{"compound": "Cs2NbI4Br2", "space_group": "I4/mmm", "method": "r2SCAN+rVV10", "effective mass of holes in the a–b plane [m_0]": 4.9, "mh* along c [m_0]": 20}
{"compound": "TiVSe3", "space_group": "R-3", "method": "DFT-r2SCAN", "effective mass of holes in the a–b plane [m_0]": 0.72, "mh* along c [m_0]": 1.1}
{"compound": "ZnAuF6", "space_group": "R-3", "method": "DFT-r2SCAN", "effective mass of holes in the a–b plane [m_0]": 4.9, "mh* along c [m_0]": 2.6}
{"compound": "C34H28O16", "space_group": "P-1", "method": "r2SCAN+rVV10", "hole effective mass along a [m_0]": 9.5}
{"compound": "C26H38N4O8P2", "space_group": "P-1", "method": "r2SCAN+rVV10", "m*h (2° off [1−10]) [m_0]": 7.8, "m*h (20° off [110]) [m_0]": 16}
{"compound": "CaUO2(SeO3)2", "space_group": "P-1", "method": "DFT-r2SCAN", "m*h (22° off [110]) [m_0]": 4.1, "m*h (21° off [111]) [m_0]": 12, "m*h (22° off [1−10]) [m_0]": 20}
{"compound": "C5H3N3O5", "space_group": "Pna2_1", "method": "r2SCAN+rVV10", "mh* along c [m_0]": 1.7, "m*h,b [m_0]": 14}
{"compound": "C12H8Cl2N2O4S", "space_group": "P-1", "method": "r2SCAN+rVV10", "m*h,b [m_0]": 7.3}